Simulation summary

* Sc9HfZr2 in Immm: PBEsol longitudinal wave velocity of the polycrystalline aggregate 4.841 km s⁻¹, transverse sound velocity vt of the polycrystalline aggregate 2.640 km s⁻¹, Debye temperature from elastic wave velocities 309.4 K
* Bi12SnO20 in I23: MACE-MPA-0 (machine-learned potential) longitudinal wave velocity of the polycrystalline aggregate 3.017 km s⁻¹, transverse sound velocity vt of the polycrystalline aggregate 1.748 km s⁻¹, Debye temperature from elastic wave velocities 224.5 K
* TiVMoPt in F-43m: MACE-MPA-0 (machine-learned potential) longitudinal wave velocity of the polycrystalline aggregate 5.520 km s⁻¹, transverse sound velocity vt of the polycrystalline aggregate 2.664 km s⁻¹, Debye temperature from elastic wave velocities 362.1 K
* BaCaAuAs in F-43m: PET-OMAD-S (machine-learned potential) longitudinal wave velocity of the polycrystalline aggregate 3.122 km s⁻¹, transverse sound velocity vt of the polycrystalline aggregate 1.549 km s⁻¹, Debye temperature from elastic wave velocities 172.9 K